Simulation summary

Task: estimate the ωB97X-D3(BJ) result for the transition state of the gas-phase reaction CoCp(CO)2 + Si(OCH3)(OSiH3)3 → Co(CH3O)(CO)2 + Si(OSiH3)3(cyclo[CHCHCHCHCH]) (triplet path, step 2 of 2; second reactant: a molecular model of a methoxy group; surface modeled: silica).
Answer: distance between the Co and C atoms whose bond is broken in the reaction 2.25 Å, MBO(Co–C) for the bond broken during the reaction 0.60, distance between the Si and O atoms whose bond is broken in the reaction 2.71 Å, MBO(Si–O) for the bond broken during the reaction 0.08, cobalt–oxygen distance for the bond that the reaction forms 1.88 Å and cobalt-oxygen bond order from Mayer analysis for the bond that the reaction forms 0.57